Simulation summary

optB88-vdW//rev-vdW-DF2 gives the reaction Cu(hfac)(cod)* → Cu(cyclo[CH2CH2CHCHCH2CHCHCH])(hfac)* + H* on Al-terminated θ-CuAl2(001) precovered with 15.9 Al per nm² (1.83 nm² cell, cod: 1,5-cyclooctadiene, hfac: hexafluoroacetylacetonate) (remark: the same calculation in rev-vdW-DF2 missed its lab check on clean surfaces' barriers) a transition-state energy relative to the gas-phase reactant of -1.70 eV and a ΔE_TS relative to the clean surface (gas-phase reference for both) of 0.52 eV.
RPBE//rev-vdW-DF2 predicts that the surface reaction NH3_ads → NH2_ads + H_ads on Ir(211) with 1.8 × 10¹⁴ cm⁻² of preadsorbed CH2CHCH2 (1.09 nm² surface supercell) (remark: any barrier to entering the layer is left out) has a transition-state energy relative to the gas-phase reactant of 0.39 eV.